Computed values

compound  system  functional  remark  IR band intensity per simulation cell (electric field along the surface normal) [km/mol]
OH-terminated amorphous SiO2 (4.1 OH nm⁻²)  band of the bend of OH bonded to Si (mixed with the rock of CH3 bonded to N; antisymmetric N-C stretch of CH3 bonded to N; the higher in wavenumber of 2 such; one mode per cell) at the reacting site before the step O-H* + O-SiMe2(NMe2)* → (O)2SiMe2* + HNMe2 (earlier: SiMe2(NMe2)2 binds at O-H and loses NMe2 as HNMe2), 1.5 nm² supercell  r2SCAN+rVV10  not checked against measurements; one small patch, and a learned potential made the glass  0.1
otherwise H-passivated (110) surface of Si  band of the rock of SiH2 bonded to C and Ge (mixed with the rock of CH3 bonded to Si; one mode per cell) at the reacting site after the step SiH3CH3(g) → SiH2CH3* + H* (at two bonded surface atoms (bare Ge and bare Ge)), 1.3 nm² supercell  rev-vdW-DF2  not checked against measurements; the product may have lower forms  0.2
amorphous InGaZnO4 with 6.9 OH per nm²  band of the rock of CH2 bonded to C and Zn (mixed with the rock of CH3 bonded to C; one mode per cell) at the reacting site after the step O-H* + ZnEt2 → O-ZnEt* + C2H6, 1.2 nm² cell  rev-vdW-DF2  not checked against measurements; one small patch, and a learned potential made the glass; the product may have lower forms  0.0
β-Si3N4(0001) with 6.0 NH2 and 6.0 NH per nm²  band of the Si-N stretch of NH2 bonded to Si (mixed with the motion of the slab's own bonds; 4 modes per cell) at the reacting site before the step Ru(chd)(CO)3 → Ru(chd)(CO)2* + CO (chd = 1,3-cyclohexadiene), 1.5 nm² cell  r2SCAN+rVV10  not checked against measurements  89